DFT results

compound; space group; functional; electron drift velocity at 100 kV/cm and 600 K [10⁷ cm/s]
zinc blende aluminum phosphide; No. 216; ensemble Monte Carlo (on r²SCAN's valleys corrected by HSE06); 0.94